DFT results

elemental silicon, substitutional B impurity neighboring an interstitial Mn atom, charge 0, spin 2, about Cs symmetry, nucleus: Si with 4 Si at 2.35 to 2.47 Å and 1 Mn at 2.41 Å, 2.41 Å from the atom with the most spin by HSE06 hybrid DFT (remark: the isotropic part lacks core polarization) => principal ²⁹Si hyperfine value (smallest in size) 10.1 MHz, principal ²⁹Si hyperfine value (middle in size) 12.2 MHz, principal ²⁹Si hyperfine value (largest in size) 15.9 MHz
4H-SiC in P63mc, interstitial F next to interstitial O, 4H polytype, charge 0, spin 1/2, about Cs symmetry, nucleus: Si with 1 O at 1.75 Å, 1 F at 1.80 Å and 3 C at 1.89 Å, 2.72 Å from the atom with the most spin by HSE06 hybrid DFT (remark: this charge is never the stable one; the isotropic part lacks core polarization) => principal ²⁹Si hyperfine value (smallest in size) -35.0 MHz, principal ²⁹Si hyperfine value (middle in size) -35.5 MHz, principal ²⁹Si hyperfine value (largest in size) -49.0 MHz